Computed values

Q: What does DFT (PBEsol) give for tetragonal Cd2P4SiSn [I-4] (-1.2% biaxial strain in the (110) plane) (remark: doubtful)?
A: The static dielectric constant is 14.3.

Task: estimate the rVV10 result for trigonal aluminum monotelluride [P-3m1].
Answer: volume per atom 32.2 Å^3/atom

Task: estimate the DFT (PBEsol) result for orthorhombic CGe2N4 [Aea2] (on the lattice of Si2CN4).
Answer: calculated direct gap E_g,dir 3.811 eV

Q: What does DFT (PBEsol) give for RbKAuAs [Ama2] (at 3 GPa) (remark: without LO-TO splitting)?
A: The ω_max(Γ) is 229 cm-1.

Task: estimate the r2SCAN meta-GGA result for orthorhombic BrClIRb3 [Imm2].
Answer: density 3.226 g/cm³, average nearest-neighbor distance ⟨d_NN⟩ 3.394 Å, mean bond length at the Br site for 6-fold coordination 3.492 Å and mean bond length at the I site for 6-fold coordination 3.603 Å

Task: estimate the r2SCAN+SOC result for trigonal C4Mo2TaW [P3m1].
Answer: calculated band-gap energy 0.00 eV

Task: estimate the HSE03 result for cubic Co2PbSc [Fm-3m] (remark: doubtful).
Answer: volume per atom 17.2 Å^3/atom

Q: What does GW (G₀W₀@r2SCAN) give for tetragonal sodium hydrosulfide [I4/m] (-2.4% biaxial strain in the (001) plane)?
A: The calculated direct gap E_g,dir is 5.021 eV.

Q: What does PET-OMat-S (machine-learned potential) give for trigonal CaCoO6Pt [P312]?
A: The incompressibility is 98 GPa.

Q: What does DFT (PBEsol) give for CuFeSb [P4/nmm]?
A: The lowest zone-centre optic mode frequency (negative when imaginary) is 90.77 cm-1.

Task: estimate the DFT (PBEsol) result for trigonal Hg2S3Se3Zn4 [P3m1] (+1% uniaxial strain along [0001]) (remark: without LO-TO splitting).
Answer: ω_max(Γ) 324 cm-1

Task: estimate the r2SCAN+D3(BJ)-ATM result for CdZn7S5Se3 [P3m1] (remark: doubtful: it includes the strain energy of another functional's geometry).
Answer: formation enthalpy -0.92 eV per atom

Task: estimate the r2SCAN meta-GGA result for rhombohedral BIn4Sb5 [R3m].
Answer: volume per atom 31.9 Å^3/atom

Task: estimate the HSE06 hybrid DFT result for trigonal HfNZr [P3m1].
Answer: calculated band-gap energy 0.00 eV

Task: estimate the DFT (PBEsol) result for rhombohedral LaRbSeTe [R3m].
Answer: volume per atom 36.1 Å^3/atom

Task: estimate the vdW-DF2 result for tetragonal NbSn2Te2 [I4/mmm].
Answer: volume per atom 29.8 Å^3/atom

Task: estimate the DFT (PBEsol) result for monoclinic lead hafnate [Cm].
Answer: mean bond length at the Hf site for 6-fold coordination 2.085 Å

Task: estimate the r2SCAN meta-GGA result for rhombohedral Cs2H9Mg3Rb [R-3m] (-3% uniaxial strain along [11-20]).
Answer: lowest zone-centre optic mode frequency (negative when imaginary) 57.48 cm-1

Task: estimate the v2-sregTM result for rhombohedral CuSbSn2 [R-3m].
Answer: calculated band-gap energy 0.00 eV

Q: What does DFT (PBEsol) give for monoclinic O7Sb2Te2 [C2/m] (remark: doubtful)?
A: The direction-averaged hole mass m_h (harmonic mean) is 1.656 m0.

Task: estimate the DFT (PBEsol) result for cubic Nb3Zn [Pm-3m] (on the lattice of Zr3Zn) (remark: without LO-TO splitting).
Answer: ω_max(Γ) 157 cm-1

Q: What does HSE06 hybrid DFT give for Be2Cd3STe4 [Imm2] (at 2 GPa)?
A: The calculated band-gap energy is 1.89 eV.

Q: What does r2SCAN meta-GGA give for YO2 [C2/m]?
A: The lowest zone-centre optic mode frequency (negative when imaginary) is 137.8 cm-1, the average lattice thermal conductivity at 300 K is 17.51 W/m·K and the average lattice thermal conductivity of the isotopically pure crystal at 300 K is 17.52 W/m·K.

Q: What does DFT (PBEsol) give for monoclinic Al2As4Ca3 [C2/c] (+2.4% biaxial strain in the (010) plane)?
A: The lowest zone-centre optic mode frequency (negative when imaginary) is 56.34 cm-1.